Calculated properties

Calculations on monoclinic Ba2AcMoO6 (No. 14) with r2SCAN+U yield a mean local plus induced spin moment per Mo atom of 1 Bohr magnetons. Calculations on monoclinic InVTe3 (No. 11) with r2SCAN+rVV10 yield a mean local plus induced spin moment per V atom of 2 Bohr magnetons.